First-principles data

When crystalline HfTaN2 on top of a-ZrO2 is calculated with r²SCAN (remark: a learned potential made the glass), the vacuum WF of the gate electrode with the dielectric removed is 4.386 eV and the work of separation W_sep without relaxation is 1.420 J m⁻². We ran r²SCAN on Zn on top of a-HfO2 (remark: a learned potential made the glass) and found that its vacuum WF of the gate electrode with the dielectric removed is 4.160 eV and its work of separation W_sep without relaxation is 0.869 J m⁻². When crystalline Ir3Be on top of a-ZrO2 is calculated with r²SCAN (remark: a learned potential made the glass), the vacuum WF of the gate electrode with the dielectric removed is 4.993 eV and the work of separation W_sep without relaxation is 2.357 J m⁻². When AgW on amorphous HfSiO4 is calculated with r²SCAN (remark: a learned potential made the glass), the vacuum WF of the gate electrode with the dielectric removed is 3.948 eV and the work of separation W_sep without relaxation is 0.475 J m⁻². When crystalline Mo on top of a-HfO2 is calculated with r²SCAN (remark: a learned potential made the glass), the vacuum WF of the gate electrode with the dielectric removed is 4.636 eV and the work of separation W_sep without relaxation is 2.299 J m⁻². We ran r²SCAN on largely disordered Y3Rh on amorphous HfO2 with 2 O/nm² between them (remark: a learned potential made the glass) and found that its vacuum WF of the gate electrode with the dielectric removed is 3.012 eV and its work of separation W_sep without relaxation is 3.746 J m⁻². We ran r²SCAN on AlAu on top of a-HfO2 (remark: a learned potential made the glass) and found that its vacuum WF of the gate electrode with the dielectric removed is 4.348 eV and its work of separation W_sep without relaxation is 1.904 J m⁻². When crystalline NbAlN2 on amorphous Al2O3 is calculated with r²SCAN (remark: a learned potential made the glass), the vacuum WF of the gate electrode with the dielectric removed is 3.823 eV and the work of separation W_sep without relaxation is 2.968 J m⁻². We ran r²SCAN on crystalline Zr3MoC4 on top of a-Al2O3, interfacial oxygen 4.5 nm⁻² (remark: a learned potential made the glass) and found that its vacuum WF of the gate electrode with the dielectric removed is 4.676 eV. When crystalline TaTiC2 on top of a-ZrO2 is calculated with r²SCAN (remark: a learned potential made the glass), the vacuum WF of the gate electrode with the dielectric removed is 3.487 eV and the work of separation W_sep without relaxation is 1.882 J m⁻². We ran r²SCAN on Sn3La on top of a-ZrO2 (remark: a learned potential made the glass) and found that its vacuum WF of the gate electrode with the dielectric removed is 2.856 eV and its work of separation W_sep without relaxation is 1.613 J m⁻². We ran r²SCAN on Sb3La on amorphous HfO2 (remark: a learned potential made the glass) and found that its vacuum WF of the gate electrode with the dielectric removed is 3.076 eV and its work of separation W_sep without relaxation is 1.536 J m⁻².